| Compound | Symmetry | Functional | Specific surface energy [J m-2] |
|---|---|---|---|
| (20-21) Sn4MnTi surface | P6_222 | r2SCAN meta-GGA | 0.84 |
| (110) AlNiNb6 surface | Pm-3 | r2SCAN meta-GGA | 2.42 |